Simulation summary

Q: What does harmonic transition-state theory on rev-vdW-DF2 give for MoO* dissociation to Mo* and O* on the Mo(110) surface (remark: this method missed its lab check on barriers)?
A: The log10 of the forward rate constant in s⁻¹ (200 °C) is 10.4, the log10 of the forward rate constant in s⁻¹ (300 °C) is 10.7, the log10 of the forward rate constant in s⁻¹ (400 °C) is 11.0 and the log10 of the backward rate constant in s⁻¹ (300 °C, per site at unit coverages) is 6.6.

Task: estimate the harmonic transition-state theory on rev-vdW-DF2 result for the reaction cyclo[C(C(C)(CH3))CCHC(CH3)(O)CHCH]* → cyclo[C(C(C)(CH2))CCHC(CH3)(O)CHCH]* + H* on Ru(10-11) (remark: this method missed its lab check on barriers).
Answer: log10 of the forward rate constant in s⁻¹ (200 °C) 8.4, log10 of the forward rate constant in s⁻¹ (300 °C) 9.1, log10 of the forward rate constant in s⁻¹ (400 °C) 9.6 and log10 of the backward rate constant in s⁻¹ (300 °C, per site at unit coverages) 6.1

Q: What does harmonic transition-state theory on RPBE//rev-vdW-DF2 give for the surface reaction Al(CH₃)₃(ads) → Al(CH₃)₂(ads) + CH₃(ads) on Rh(111) at an initial CH₃ coverage of 7.0 nm⁻² (surface cell area 1.01 nm²) (remark: the saddle has no imaginary mode on a rigid slab; the saddle is mainly another motion than the bond's breaking; may be too fast, as any rise to the separated fragments isn't counted; the reactant is unbound in this method, so this means little)?
A: The log10 of the forward rate constant in s⁻¹ (200 °C) is -13.3, the log10 of the forward rate constant in s⁻¹ (300 °C) is -9.3 and the log10 of the forward rate constant in s⁻¹ (400 °C) is -6.6.

Task: estimate the harmonic transition-state theory on optB88-vdW//rev-vdW-DF2 result for the loss of one H atom from adsorbed Ir(CH₂CHCH₂)₂ to the Ir(211) surface, leaving Ir(CH₂CHCH₂)(CH₂CHCH)* and H* (remark: the same calculation in rev-vdW-DF2 missed its lab check on barriers).
Answer: log10 of the forward rate constant in s⁻¹ (200 °C) 8.8, log10 of the forward rate constant in s⁻¹ (300 °C) 9.5, log10 of the forward rate constant in s⁻¹ (400 °C) 10.1 and log10 of the backward rate constant in s⁻¹ (300 °C, per site at unit coverages) 6.4